Simulation summary

## LuZrNO2 [#51]
rSCAN results
reciprocal of the direction-averaged inverse hole effective mass: 0.536 m₀

## monoclinic GaAlO3 [C2/m], +2.25% shear strain between [001] and [010]
LDA results
reciprocal of the direction-averaged inverse hole effective mass: 4.000 m₀
strain energy per atom: 0.934 meV/atom
tangential stress: 1.377 GPa

## MgCd4S4Se [#119]
GGA-PBE results
reciprocal of the direction-averaged inverse hole effective mass: 0.402 m₀

## AlB6N7 [#42], at 4 GPa
r2SCAN+D3(BJ) results
reciprocal of the direction-averaged inverse hole effective mass: 1.092 m₀